{"formula": "InGaAsSb", "sg": "No. 115", "case": "Pb_Ga defect, 12.5% Pb doping", "xc": "HSE06 hybrid DFT", "calculated energy of the lowest unoccupied state relative to the highest occupied state [eV]": 0.000}